First-principles data

We ran DFT-PBE on Be$_{2}$SiC$_{2}$ in #186 and found that its density is 2.74 g/cc, its E$_{compound}$ − E$_{competing}$ phases is 123 meV atom⁻¹ and its atomization energy per atom is 5.65 eV atom⁻¹.

When V2AlB6 in P6/mmm is calculated with DFT-PBE, the density is 4.47 g/cc, the atomization energy per atom is 6.22 eV atom⁻¹ and the density of states at the Fermi level is 0.33 per eV per atom.

When NbNiAs in #62 is calculated with DFT-PBE, the density is 8.72 g/cc, the E$_{compound}$ − E$_{competing}$ phases is -33 meV atom⁻¹, the atomization energy per atom is 5.45 eV atom⁻¹ and the density of states at the Fermi level is 0.19 per eV per atom.

When Fe$_{3}$Ir$_{3}$Ga$_{2}$ in #122 is calculated with DFT (r2SCAN), the density is 13.86 g/cc, the E$_{compound}$ − E$_{competing}$ phases is -13 meV atom⁻¹, the atomization energy per atom is 5.47 eV atom⁻¹ and the density of states at the Fermi level is 0.32 per eV per atom.

We ran DFT (r2SCAN) on RbAuUNTe in #129 and found that its density is 8.56 g/cc, its E$_{compound}$ − E$_{competing}$ phases is 46 meV atom⁻¹, its atomization energy per atom is 4.50 eV atom⁻¹ and its density of states at the Fermi level is 0.37 per eV per atom.

When Ca$_{2}$H(BH$_{4}$)$_{3}$ in #6 is calculated with DFT (r2SCAN), the density is 1.25 g/cc, the E$_{compound}$ − E$_{competing}$ phases is 29 meV atom⁻¹ and the atomization energy per atom is 3.35 eV atom⁻¹.

When NpBi in P4/mmm is calculated with DFT-PBE, the density is 13.09 g/cc, the atomization energy per atom is 3.77 eV atom⁻¹ and the density of states at the Fermi level is 4.05 per eV per atom.

When SnGe4Te5 in P1 is calculated with r²SCAN+rVV10, the density is 6.15 g/cc and the atomization energy per atom is 3.30 eV atom⁻¹.

We ran r²SCAN+rVV10 on NiFe(CN$_{2}$)$_{2}$ in #187 and found that its density is 4.08 g/cc, its E$_{compound}$ − E$_{competing}$ phases is 69 meV atom⁻¹ and its atomization energy per atom is 5.56 eV atom⁻¹.

We ran r²SCAN+rVV10 on CsBiSe$_{2}$ in #14 and found that its density is 5.69 g/cc and its atomization energy per atom is 3.07 eV atom⁻¹.

When CaCu$_{2}$Ge in #194 is calculated with DFT (r2SCAN), the density is 5.41 g/cc, the atomization energy per atom is 3.74 eV atom⁻¹ and the density of states at the Fermi level is 0.306 per eV per atom.

We ran r²SCAN+rVV10 on K$_{5}$Cu$_{3}$Br$_{9}$ in #107 and found that its density is 3.70 g/cc, its E$_{compound}$ − E$_{competing}$ phases is 50 meV atom⁻¹ and its atomization energy per atom is 3.07 eV atom⁻¹.

We ran DFT-PBE on CsRb$_{6}$GdO$_{5}$ in #146 and found that its density is 3.96 g/cc, its E$_{compound}$ − E$_{competing}$ phases is 26 meV atom⁻¹ and its atomization energy per atom is 3.31 eV atom⁻¹.

We ran r²SCAN+U on layered perovskite Rb$_{2}$NiF$_{4}$ and found that its density is 4.43 g/cc and its E$_{compound}$ − E$_{competing}$ phases is -13 meV atom⁻¹.

We ran DFT (r2SCAN) on Nb3C2N in P63/mcm and found that its density is 7.97 g/cc, its E$_{compound}$ − E$_{competing}$ phases is 67 meV atom⁻¹, its atomization energy per atom is 7.36 eV atom⁻¹ and its density of states at the Fermi level is 0.48 per eV per atom.

We ran r²SCAN+U on LuCuFeO$_{4}$ in #8 and found that its density is 7.08 g/cc and its E$_{compound}$ − E$_{competing}$ phases is 90 meV atom⁻¹.

We ran DFT (r2SCAN) on NaCuMnTe$_{2}$ in #187 and found that its density is 5.09 g/cc and its atomization energy per atom is 3.14 eV atom⁻¹.

We ran r²SCAN+rVV10 on Fr$_{4}$TlIBr$_{4}$ in #160 and found that its density is 6.33 g/cc and its E$_{compound}$ − E$_{competing}$ phases is 27 meV atom⁻¹.

When Sn$_{2}$P$_{2}$S$_{6}$ (tin thiohypodiphosphate) in #8 is calculated with r²SCAN+rVV10, the density is 3.22 g/cc and the atomization energy per atom is 3.64 eV atom⁻¹. Experiment gives Sn2P2S6 (monoclinic, first modification) a density of 3.54 g/cm³.

When TiPtSi in Pnma (no spin) is calculated with DFT (r2SCAN), the density is 10.17 g/cc, the atomization energy per atom is 6.08 eV atom⁻¹ and the density of states at the Fermi level is 0.14 per eV per atom.

We ran r²SCAN+rVV10 on Li$_{2}$MnTe$_{2}$ in #164 and found that its density is 4.64 g/cc and its atomization energy per atom is 3.20 eV atom⁻¹.

We ran DFT-PBE on NaMnF4 in P21/c and found that its density is 3.12 g/cc, its E$_{compound}$ − E$_{competing}$ phases is -22 meV atom⁻¹ and its atomization energy per atom is 4.21 eV atom⁻¹.

When TlTmTe$_{2}$ in #166 is calculated with DFT-PBE, the density is 7.56 g/cc and the E$_{compound}$ − E$_{competing}$ phases is -53 meV atom⁻¹. Experiment gives it a density of 7.58 g/cm³ (α-NaFeO2 type, X-ray density).

When zavaritskite (bismuth oxyfluoride) is calculated with rev-vdW-DF2, the density is 9.20 g/cc and the E$_{compound}$ − E$_{competing}$ phases is -31 meV atom⁻¹. In the lab, BiOF (P4/nmm) shows a density of 9.1 g/cm³ (E0_1 type).